Task: estimate the r2SCAN+rVV10//rev-vdW-DF2 result for the bond scission of adsorbed CH2OH that gives CH2* and OH* on the Si-terminated (10-12) surface of TaSi2 (remark: the same calculation in rev-vdW-DF2 missed its lab check).
Answer: activation barrier from the adsorbed reactant 0.83 eV

Q: What does r2SCAN+rVV10//rev-vdW-DF2 give for SiF2I* dissociation to SiFI* + F* on the NiSi(111) surface exposing both Ni and Si (remark: the same calculation in rev-vdW-DF2 missed its lab check)?
A: The activation barrier from the adsorbed reactant is 0.86 eV.